[PBEsol] α-cristobalite SiO2(101) with 4.9 single silanols per nm², band of the antisymmetric deformation of CH3 bonded to Ga (4 modes per cell) at the reacting site after the step O-SiMe3* + GaMe3 → O-GaMe2* + SiMe4 (earlier: SiMe3(NMe2) binds at O-H and loses NMe2 as HNMe2), 1.6 nm² cell (remark: not checked against measurements; the product may have lower forms): infrared intensity per cell for polarization perpendicular to the surface = 4.6 km/mol
[DD-r2SCAN] monoclinic HfO2 (space group P21/c), Ti on Hf's site next to interstitial H, net spin 1 μB at charge -2 and 2 μB at charge -3 (remark: the pair isn't bound at some charges): mass-weighted displacement ΔQ between charge states -2 and -3 = 1.64 amu^½ Å, maximum ionic displacement between the -2 and -3 charge states = 0.15 Å